rhombohedral RbCl [R3m, #160] was studied in PBEsol, where its directionally averaged hole effective mass (harmonic mean) equals 1.675 m0. Within r2SCAN, monoclinic Sr$_{3}$V$_{2}$O$_{8}$ [C2/m, #12] (remark: doubtful) is found to have a directionally averaged hole effective mass (harmonic mean) of 2.172 m0.